| Compound | Symmetry | Case | Functional | Remark | Result |
|---|---|---|---|---|---|
| amorphous Ga-Zn oxide (Ga:Zn = 2:1) | - | O atom (neighbours Ga at 1.87 Å (which has 5 O), Zn at 1.89 Å (4 O), Zn at 1.91 Å (4 O)), defect-free, quenched sample 5, 1 eV broadening, energy scale calibrated to ZnO's measured peak | r2SCAN with a full core hole | such values missed their lab check; a learned potential made the glass | peak energy of the O K-edge absorption (5th of 5 peaks) 547.1 eV |
| wz-ZnO with Zr and compensating vacancies on 4.17% and 4.17% of the cation lattice sites, respectively | - | cell and ions relaxed to zero stress, single Zn₄₄Zr₂O₄₈ SQS cell | r2SCAN+rVV10 | - | effective coordination number of Zn 4.0; mean bond length of Zn 1.965 Å; effective coordination number of Zr 4.0; mean bond length of Zr 1.987 Å; effective coordination number of O 3.8; mean bond length of O 1.967 Å |
| hydroxylated rutile SnO₂(110) with 4.7 terminal and 4.7 bridging OH groups per nm² | - | reaction O-H* + GaCl3 → O-GaCl2* + HCl (first ligand exchange), slab model with a 1.29 nm² lateral cell | transition-state theory on rev-vdW-DF2//r2SCAN+rVV10 | r2SCAN+rVV10 missed its lab check on barriers; a lower path may exist; sensitive to the slab's thickness; the products lie above the transition state | log10 of the rate of crossing the barrier in s⁻¹ (from the gas at 1 Torr, per free site, 400 °C) 3.8 |
| a-In-Ga-O (cation ratio In:Ga = 3:1) | - | In atom (neighbours O at 2.07, 2.15, 2.19, 2.29 and 2.32 Å; H at 1.86 Å; nearest metal In at 3.13 Å; 1.86 Å from the defect) at an O vacancy with one H 3.2 Å away (charge -1; as H on metal; the missing O was bonded to 4 In; the metals nearest to the vacant site are In at 1.8 Å, In at 1.8 Å, In at 2.4 Å, In at 3.8 Å and In at 3.8 Å) | r²SCAN | not checked against measurements; a learned potential made the glass; metals trap two of the electrons, and in HSE06 such forms are almost never as stable as charge +1; without the cell's charged background, about 0.2 eV higher per unit of positive charge; with the core hole its sign may differ | initial-state In 1s binding-energy shift (relative to its element's mean in the defect-free film) -0.19 eV; initial-state In 1s binding-energy shift (relative to the same atom without the defect) -0.37 eV |
| Si(100)-2×1 surface saturated with H–Si–Si–OH dimers, all oriented the same way within a row | - | Si atom (in Cl4Si2; bonded to 3 Cl and Si) of the adsorbed product of the step O-H* + O-Si(SiCl3)Cl2* → (O)2Si(SiCl3)Cl* + HCl (earlier: Si2Cl6 binds at O-H and loses Cl as HCl; SiCl3 = trichlorosilyl), coverage 0.85 × 10¹⁴ cm⁻² | PBEsol ΔSCF on r2SCAN+rVV10 geometries | not checked against measurements; the surface is metastable, as it has a lower form; the product may have lower forms | core-level Si 2p3/2 binding-energy shift (relative to Si bonded to 3 Cl and Si in gaseous Si2Cl6) -1.79 eV |
| the intermediate in the aqueous cleavage of the Ti-O bond of Ti(OH)F2-OTi(OH)3 (a cluster model of TiO2) by HF | - | 3 further explicit waters, etchant at 1 mol/L, a path on which the metal first binds the new group; at this point: with the bond whole and a new group other than water on the metal | B3LYP-D4/C-PCM | - | Ti-O distance (bond to the leaving group) 1.740 Å |
| a-In-Zn-O (cation ratio In:Zn = 1:2) | - | O atom (neighbours Zn at 1.98 Å (which has 4 O), In at 2.18 Å (5 O), In at 2.23 Å (6 O), Zn at 2.24 Å (3 O); 3.2 Å from the defect) at an O vacancy (charge 0; the missing O was bonded to 3 Zn; nearest metals Zn at 1.5 Å, Zn at 1.7 Å, Zn at 1.7 Å, Zn at 2.9 Å and Zn at 3.2 Å) | LAK ΔSCF on r2SCAN geometries | not checked against measurements; a learned potential made the glass | core-level O 1s binding-energy shift (relative to its element's mean in the defect-free film) -0.10 eV |
| reconstructed bare β-Si₃N₄(0001) | - | one impact of a neutral 50 eV Ar atom, polar angle 30° from the surface normal, flight line 0.99 Å from N 1.7 Å down from the top and 1.98 Å from Si 1.9 Å down from the top, slab temperature 0 K, depth = distance below the highest host atom, negative if above | r2SCAN molecular dynamics | one trajectory, not a mean | gain in potential energy (at 29.4 fs) 20.15 eV; gain in potential energy (at 30.5 fs) 21.69 eV; gain in potential energy (at 63.5 fs) 30.85 eV; gain in potential energy (at 130.8 fs) 24.75 eV; gain in potential energy (at 176.8 fs) 19.40 eV; gain in potential energy (at 215.7 fs) 19.27 eV |
| single F atom inserted into amorphous Al₆₀Ti₄₀ | - | in one cell, at the highest saddle of the easiest endless path, with nearby atoms Al 2.01, Al 2.04, Ti 2.06, Ti 2.26, Ti 2.30 Å away | r²SCAN | a learned potential made the glass | Bader charge of F -1.02 e; rough partial volume of F 7.8 Å³; change in the cell's magnetic moment on adding F -0.66 μB; largest displacement of a host atom (one of Al) 0.51 Å |
| GaN(0001) at 3 F per 4 top-layer Ga, in which 2.9 N atoms per nm² have each been replaced by 3 F | - | periodic surface cell, 1.05 nm² in area | r2SCAN+rVV10 | a rebuilt layer, which a real surface needn't reach; the polar slab has an unscreened field | mean Bader charge before the modification (surface Ga bonded to 1 F of the added atoms) 1.73 e; mean Bader charge after the modification (surface Ga bonded to 1 F of the added atoms) 1.80 e; mean length of the intact back bonds to F, N before the modification (surface Ga bonded to 1 F of the added atoms) 1.968 Å; mean length of the intact back bonds to F, N after the modification (surface Ga bonded to 1 F of the added atoms) 1.999 Å |
| the gas-phase protolysis SiHCl2I + HI → SiCl2I2 + H2 | - | - | PBE0-D3(BJ)//ωB97X-D3(BJ) | the same calculation in ωB97M-V missed its lab check on activation energies | activation enthalpy at 298 K (from separated reactants, singlet path) 156.8 kJ/mol |
| gaseous Hf(NMe2)2(OEt) | - | name: bis(dimethylamido)(ethoxo)hafnium | G0W0@ωB97X-D3(BJ)//ωB97X-D3(BJ) | not checked against measurements | binding energy of occupied level 7 (counted from the highest, with levels of like energy grouped) 12.8 eV; binding energy of occupied level 8 (counted from the highest, with levels of like energy grouped) 13.1 eV; binding energy of occupied level 9 (counted from the highest, with levels of like energy grouped) 13.5 eV; binding energy of occupied level 10 (counted from the highest, with levels of like energy grouped) 13.7 eV; binding energy of occupied level 11 (counted from the highest, with levels of like energy grouped) 14.3 eV; binding energy of occupied level 12 (counted from the highest, with levels of like energy grouped) 14.9 eV |
| hafnon (hafnium(IV) silicate) | - | Zn-for-Hf substitution, spin magnetic moments of 1 and 0 μB in charge states +1 and 0, respectively | HSE06 | the same atoms are lower as another defect; such energies were too low in their lab check | vertical emission energy if radiative (electron capture at charge +1) 5.33 eV; vertical photoionization energy (hole release from charge +1) 1.91 eV |
| InGaZnO₄ with an amorphous structure | - | O atom (neighbours Ga at 1.86 Å (which has 3 O), Ga at 1.88 Å (5 O), Zn at 1.92 Å (5 O); 2.76 Å from the defect) at an O vacancy holding one H (charge -1; as H on metal; the missing O was bonded to 1 In, 2 Ga and 1 Zn; nearest metals Ga at 1.5 Å, Zn at 1.7 Å, In at 2.4 Å, Ga at 2.5 Å and Ga at 2.9 Å) | LAK on r2SCAN geometries | such values missed their lab check; a learned potential made the glass; it may ionize in a larger cell; metals trap two of the electrons, and in HSE06 such forms are almost never as stable as charge +1 | quadrupole coupling C_Q of ¹⁷O 4.54 MHz; field-gradient asymmetry η 0.76 |
| the aqueous cleavage of the Si-Cl bond of Si(SiH3)3-Cl (a cluster model of silicon after a halogen's etch) by HF2⁻ | - | 3 further explicit waters, etchant at 1 mol/L, associative path | ωB97M-V/C-PCM//B3LYP-D4 | this method missed its lab check | Gibbs energy barrier at 25 °C (largest rise from the reactants or any minimum reached first) 24.1 kJ/mol; log10 of the Eyring rate per bond in s⁻¹ (25 °C, 1 mol/L of etchant) 8.6 |
| atomic H adsorbed on Al/Rh-terminated RhAl(110) precovered with 4.9 AlCl per nm² | - | 1.01 nm² cell | rev-vdW-DF2 | - | shortest bond from adsorbate H to surface Rh 1.83 Å; shortest bond from adsorbate H to surface Al 2.02 Å |
| (101)-oriented α-cristobalite SiO₂ with surface concentrations of 2.4 × 10¹⁴ OSi(CH3)3/cm² and 2.4 × 10¹⁴ OH/cm² | - | C atom (in a molecule with no bond to the surface; bonded to 3 H and N; one of 4 alike) of intact adsorbed Zr(NEtMe)4, coverage 0.61 × 10¹⁴ cm⁻² | r2SCAN on r2SCAN+rVV10 geometries | one of several forms of this termination | Bader charge of C (ground state) 0.44 e; Bader charge of C (with the core hole, counting its charge) -0.74 e; adsorbate's gain of Bader electrons with the core hole (which overstates the charge transfer) 0.05; range of the initial-state C 1s shifts over the like atoms (highest less lowest) 0.45 eV |
| Cl-terminated Ge(110) | - | neutral In atom on Ge's site, slab model with a 1.36 nm² lateral cell | r2SCAN+rVV10 | includes the strain of a crowded layer | mean length of the In atom's bonds to the host (in the top atomic layer) 2.69 Å; mean length of the In atom's bonds to the host (in the second atomic layer) 2.58 Å; mean length of the In atom's bonds to the host (in the third atomic layer) 2.58 Å; mean length of the In atom's bonds to the host (in the fourth atomic layer) 2.57 Å; mean length of the In atom's bonds to the host (in the sixth atomic layer) 2.56 Å; mean length of the In atom's bonds to the host (in the top atomic layer, without that site's Cl) 2.59 Å |
| the gas-phase dissociative ionization e⁻ + Pd(NH2)(acac) → Pd(acac)⁺ + NH2 + 2 e⁻ | - | acac: acetylacetonato | B2GP-PLYP-D3(BJ)//ωB97X-D3(BJ) | not checked against measurements | thermochemical threshold energy at 0 K 9.72 eV |
| the aqueous cleavage of the Si-N bond of Si(NH2)3-NH2 (a cluster model of silicon nitride) by acid hydrolysis with H3O⁺ | - | 1 further explicit water, etchant at 1 mol/L, associative path | DLPNO-CCSD(T)/CBS//B3LYP-D4 plus ωB97M-V/SMD solvation | this method missed its lab check; with so few waters the separated reactants lie too high, so the etchant seems too reactive | Gibbs energy of the product complex relative to the separated reactants (25 °C) -165.9 kJ/mol |
| a bilayer of α-In2Se3-type Ga2Te3 (fourfold side down) sliding from AbBcA BaAcB to AbBcA CbBaC stacking | - | sites lettered from the bottom, anions in capitals | optB86b-vdW | not checked against measurements; a layer's own planes slip at some shifts, so it may keep its form only by symmetry | lattice constant (fixed at the lone layer's) 4.109 Å |
| monolayer MoSe₂ with an adsorbed Pt_2 cluster | - | best structure from the search, no reaction with the substrate | PBEsol | the same calculation in r2SCAN+rVV10 missed its lab check; the program warned about an electronic state; the flat form isn't level | binding energy per atom against free atoms (positive if bound) 3.48 eV |
| elementary step cyclo[CH₂CHCHCHCHCHCHCH]* → cyclo[CCHCH₂CHCHCHCHCH]* + H* on the Rh(100) surface | - | - | RPBE//rev-vdW-DF2 | not checked against measurements | reaction energy (each species adsorbed separately) 0.39 eV |
| NbAl3 | I4/mmm | Y on Nb's site | RPBE on r2SCAN geometries | not checked against measurements | solution energy (against bulk Y and bulk Nb) 1.23 eV |